With HSE06+D3(BJ), we obtain for a near-interfacial H_i defect in the a-HfO2/single-layer MoS2 heterostructure (0.2 Å from interface 1 in a-HfO2, bonded to 1 O for q = +1 and to 1 Hf for q = -1) (remark: one site in one model) a net spin moment of the cell at charge -1 of 0.00 μ_B, a H–Hf bond length, the shortest bond of the H atom, in charge state -1 of 1.916 Å and a partial charge of the hydrogen atom from intrinsic atomic orbitals, charge state -1 of -0.37 e.
Calculations on W on Ga's site with added H near the interface of amorphous SiO2 on amorphous InGaZnO4 (model 2) (2.5 Å into the amorphous InGaZnO4 from interface 1) with HSE06 (remark: one site in one model; the passivant doesn't stay bonded at the defect; its depth differs with its charge) yield a net spin moment of the cell at charge +2 of 0.00 μ_B.
With HSE06, we obtain for Mo on Pt's site in free-standing monolayer 1T-PtSe2 (remark: such sites, shapes and spins missed their lab check) a total magnetic moment (spin only) in charge state +1 of 1 μ_B, a nearest-neighbour Mo–Se distance in charge state +1 of 2.40 Å, a Bader partial charge on the Mo atom, cell charge +1 of 1.31 e, a total magnetic moment (spin only) in charge state 0 of 2 μ_B, a nearest-neighbour Mo–Se distance in charge state 0 of 2.49 Å and a Bader partial charge on the Mo atom, cell charge 0 of 1.32 e.
Calculations on an O vacancy near the o-Hf0.5Zr0.5O2(100)/a-Al2O3 interface (0.0 Å from interface 1 in a-Al2O3, coordinated by 2 Al, 1 Hf and 1 Zr) with HSE06 (remark: one site in one model) yield a net spin moment of the cell at charge +1 of 1 μ_B, a minimum Al–Al distance across the vacancy (q = +1) of 3.03 Å and a highest Hirshfeld atomic spin density, on Hf, q = +1 of 0.36 μ_B.
With HSE06, we obtain for interstitial H near the interface of amorphous HfO2 on amorphous Al2O3 (4.6 Å into the amorphous Al2O3 from interface 2, bonded to 1 O at charge +1, bonded to 2 Al at charge -1) (remark: one site in one model) a net spin moment of the cell at charge 0 of 1 μ_B, a partial charge of the hydrogen atom from intrinsic atomic orbitals, charge state 0 of 0.03 e and a highest Hirshfeld atomic spin density, on H, q = 0 of 0.37 μ_B.
With HSE06, we obtain for substitutional C on the Sn site in freestanding 1T-SnS2 monolayer (remark: such sites, shapes and spins missed their lab check) a total magnetic moment (spin only) in charge state 0 of 0.0 μ_B, a nearest-neighbour C–S distance in charge state 0 of 1.72 Å, a Bader partial charge on the C atom, cell charge 0 of -0.47 e, a total magnetic moment (spin only) in charge state -1 of 1 μ_B, a nearest-neighbour C–S distance in charge state -1 of 1.72 Å and a Bader partial charge on the C atom, cell charge -1 of -0.48 e.
With HSE06, we obtain for a vacant O site with NH introduced, near the interface of amorphous HfO2 on amorphous In2O3 (z = 5.4 Å into amorphous HfO2, with z = 0 at interface 1) (remark: one site in one model; the passivant doesn't stay bonded at the defect) a net spin moment of the cell at charge +2 of 0.00 μ_B.
With HSE06, we obtain for Zn_W point defect in suspended monolayer 2H-WSe2 (remark: such sites, shapes and spins missed their lab check) a total magnetic moment (spin only) in charge state +1 of 1 μ_B, a nearest-neighbour Zn–Se distance in charge state +1 of 2.61 Å, a Bader partial charge on the Zn atom, cell charge +1 of 0.87 e, a nearest-neighbour Zn–Se distance in charge state 0 of 2.59 Å, a Bader partial charge on the Zn atom, cell charge 0 of 0.88 e and a total magnetic moment (spin only) in charge state -1 of 3 μ_B.
With HSE06, we obtain for an O vacancy near the SiO2/Si0.5Ge0.5(001) interface, Si0.5Ge0.5 coherently strained to Si (0.7 Å deep in the a-SiO2 layer measured from interface 2, bonded to 2 Si) (remark: one site in one model) a net spin moment of the cell at charge 0 of 0.00 μ_B and a minimum Si–Si distance across the vacancy (q = 0) of 2.58 Å.
With HSE06, we obtain for a Si vacancy near the interface of SiO2 on 4H-SiC(11-20) (6.8 Å into the 4H-SiC from interface 2, at a site bonded to 4 C) (remark: one site in one model) a net spin moment of the cell at charge -2 of 2 μ_B, a minimum C–C distance across the vacancy (q = -2) of 3.35 Å and a highest Hirshfeld atomic spin density, on C, q = -2 of 0.54 μ_B.
Calculations on As on B's site in free-standing monolayer h-BN with HSE06 (remark: such sites, shapes and spins missed their lab check) yield a total magnetic moment (spin only) in charge state +1 of 1 μ_B, a nearest-neighbour As–N distance in charge state +1 of 1.76 Å, a Bader partial charge on the As atom, cell charge +1 of 1.87 e, a total magnetic moment (spin only) in charge state 0 of 0.0 μ_B, a nearest-neighbour As–N distance in charge state 0 of 1.83 Å and a Bader partial charge on the As atom, cell charge 0 of 1.59 e.
With HSE06, we obtain for interstitial H near the interface of Al2O3 on As-terminated In0.5Ga0.5As(001) (1.6 Å inside In0.5Ga0.5As from interface 2 between its bottom As-terminated (001) surface and Al2O3, bound to 1 As in the +1 charge state and 1 As in the -1 state) (remark: one site in one model; its depth differs with its charge) a net spin moment of the cell at charge -1 of 0.00 μ_B, a H–As bond length, the shortest bond of the H atom, in charge state -1 of 1.522 Å and a partial charge of the hydrogen atom from intrinsic atomic orbitals, charge state -1 of 0.00 e.
Calculations on near-interface Zn_Hf in an a-HfO2/a-InGaZn4O7 stack (4.7 Å deep in the a-HfO2 layer measured from interface 1, bonded to 7 O) with HSE06 (remark: one site in one model; its depth differs with its charge) yield a net spin moment of the cell at charge -2 of 0.00 μ_B, a Zn–O bond length, the shortest bond of the Zn atom, in charge state -2 of 2.071 Å and a partial charge of the zinc atom from intrinsic atomic orbitals, charge state -2 of 1.53 e.
With HSE06, we obtain for a Si dangling bond (backed by three O) with added O near the interface of SiO2 on Si(001) (z = 3.1 Å into amorphous SiO2, with z = 0 at interface 1) (remark: one site in one model; the defect moves or rebonds away from this site) a net spin moment of the cell at charge -1 of 0.00 μ_B, an O–H bond length, the shortest bond of the O atom, in charge state -1 of 1.047 Å and a partial charge of the oxygen atom from intrinsic atomic orbitals, charge state -1 of -0.89 e.
With HSE06, we obtain for a vacancy of Pd in free-standing monolayer PdS2 (pentagonal) (remark: the spin is unsure; may be a broken-symmetry spin state; such sites, shapes and spins missed their lab check) a total magnetic moment (spin only) in charge state +1 of 1 μ_B and a total magnetic moment (spin only) in charge state 0 of 0.0 μ_B.
Calculations on V_Ga decorated with H near the a-Al2O3/a-InGaZnO4 interface (z = 2.2 Å into amorphous InGaZnO4, with z = 0 at interface 1) with HSE06 (remark: one site in one model; the passivant doesn't stay bonded at the defect) yield a net spin moment of the cell at charge +4 of 0.00 μ_B, a H–O bond length, the shortest bond of the H atom, in charge state +4 of 0.979 Å and a partial charge of the hydrogen atom from intrinsic atomic orbitals, charge state +4 of 0.39 e.
With HSE06, we obtain for N_Te + V_Te (same atomic plane) in a free-standing 2H-MoTe2 ML (remark: such sites, shapes and spins missed their lab check) a total magnetic moment (spin only) in charge state -1 of 0.0 μ_B, a nearest-neighbour N–Mo distance in charge state -1 of 1.91 Å, a Bader partial charge on the N atom, cell charge -1 of -1.24 e, a nearest-neighbour N–Mo distance in charge state -2 of 1.96 Å and a Bader partial charge on the N atom, cell charge -2 of -1.25 e.
With r2SCAN+rVV10, we obtain for one Ar atom on free-standing monolayer 1H-MoS2 with one S vacancy in the upper face (in its physisorption well on the upper side) a total magnetic moment of 0.00 μ_B.
Calculations on Zn on Hf's site near the interface of amorphous HfO2 on amorphous In3GaZn2O8 (5.8 Å into the amorphous HfO2 from interface 2, at a site bonded to 6 O) with HSE06 (remark: one site in one model) yield a net spin moment of the cell at charge -1 of 1 μ_B, a Zn–O bond length, the shortest bond of the Zn atom, in charge state -1 of 1.966 Å, a partial charge of the zinc atom from intrinsic atomic orbitals, charge state -1 of 1.53 e and a highest Hirshfeld atomic spin density, on O, q = -1 of 0.79 μ_B.
With HSE06, we obtain for an N vacancy near the interface of SiO2 on Si3N4 (3.1 Å into the amorphous Si3N4 from interface 1, at a site bonded to 3 Si) (remark: one site in one model) a net spin moment of the cell at charge -3 of 0.00 μ_B and a minimum Si–Si distance across the vacancy (q = -3) of 3.05 Å.
Calculations on the C_S + V_S pair on opposite faces of a free-standing 2H-WS2 monolayer with HSE06 (remark: such sites, shapes and spins missed their lab check) yield a total magnetic moment (spin only) in charge state +1 of 1 μ_B, a nearest-neighbour C–W distance in charge state +1 of 1.94 Å, a Bader partial charge on the C atom, cell charge +1 of -1.37 e, a total magnetic moment (spin only) in charge state 0 of 0.0 μ_B, a nearest-neighbour C–W distance in charge state 0 of 1.96 Å and a Bader partial charge on the C atom, cell charge 0 of -1.34 e.
Calculations on Al2O3/GaN(0001) interface with a nearby nitrogen vacancy (1.5 Å into GaN from interface 1, Ga-polarity (0001) face of GaN touching Al2O3, 4 bonds to Ga) with HSE06 (remark: one site in one model) yield a net spin moment of the cell at charge -1 of 0.00 μ_B and a minimum Ga–Ga distance across the vacancy (q = -1) of 2.62 Å.
Calculations on O vacancy near the amorphous Al2O3/amorphous In3GaZn2O8 interface (4.2 Å deep in the a-Al2O3 layer measured from interface 1, bonded to 3 Al) with HSE06 (remark: one site in one model) yield a net spin moment of the cell at charge 0 of 0.00 μ_B and a minimum Al–Al distance across the vacancy (q = 0) of 2.74 Å.
Calculations on substitutional O on the S site in freestanding 1T-HfS2 monolayer with HSE06 (remark: such sites, shapes and spins missed their lab check) yield a total magnetic moment (spin only) in charge state +2 of 0.0 μ_B, a nearest-neighbour O–Hf distance in charge state +2 of 2.11 Å, a Bader partial charge on the O atom, cell charge +2 of -1.36 e, a total magnetic moment (spin only) in charge state 0 of 0.0 μ_B, a nearest-neighbour O–Hf distance in charge state 0 of 2.10 Å and a Bader partial charge on the O atom, cell charge 0 of -1.35 e.